DD-r2SCAN predicts that Li on Zn's site next to a vacancy of Zn in wurtzite ZnO (P63mc) (in its lowest form at each charge) (remark: the pair may not be bound; not checked against measurements) has a relaxation volume at charge -3, Fermi level at the top of the valence band of 0.4 Å3, a relaxation volume ΔV_rel of the -3 charge state, Fermi energy at the conduction band edge of -7.0 Å3, a rate of change of the formation energy with equibiaxial tensile strain in (001), charge -3, Fermi level at the top of the valence band of -16 meV/% and a strain coefficient of the formation energy for uniaxial stress along [100], tension positive, charge state q = -3, E_F = VBM of -4 meV/%.
DFT (LDA) predicts that polar orthorhombic (Pca21) Hf0.5Zr0.5O2 with Sr on 3.12% of the cation sites and compensating vacancies on 1.56% of the O sites ((001) film at -2% biaxial strain, one quasi-random Zr16Hf15SrO63 cell, single domain, axis 1 the long one and 3 along the polarization as counted from fluorite) (remark: not checked against measurements) has a piezoelectric stress coefficient e33 of -1.16 C m⁻², a piezoelectric stress coefficient e31 of -0.49 C m⁻², a piezoelectric stress coefficient e32 of -1.78 C m⁻², a piezoelectric stress coefficient e15 of 0.02 C m⁻² and a piezoelectric stress coefficient e24 of 0.80 C m⁻².
HISS gives C_O in β-Ga2O3 (C2/m) (3-coordinate O site, mean O–Ga bond length 1.91 Å, spin-only moments 1 μB (charge +3) and 0 μB (charge +2), charge +3 in a higher-lying local minimum) (remark: it has rearranged away from the named sites; one charge is never the lowest (negative U); the host also self-traps holes; such values missed their lab check) a PL FWHM (0 K, hole capture, initial charge +2) of 0.58 eV.
B2GP-PLYP-D3(BJ)//ωB97X-D3(BJ) gives gaseous PtS2 (name: platinum disulfide) an E_el(S = 1) − E_el(S = 0) of 0.54 eV.